Calculated properties

## monoclinic NbLi$_2$OF$_5$ (space group C2, monoclinic)
HSE06 results
calculated minimum direct band gap: 6.57 eV
calculated E$_g$^SOC: 6.56 eV

## orthorhombic AlAg$_2$BaSe$_4$ (space group I222, orthorhombic)
r2SCAN+rVV10 results
elastic stiffness C11: 100 GPa
elastic stiffness C12: 50.5 GPa
elastic stiffness C13: 31.6 GPa
elastic stiffness C22: 79.8 GPa
elastic stiffness C23: 27.6 GPa
elastic stiffness C33: 60.6 GPa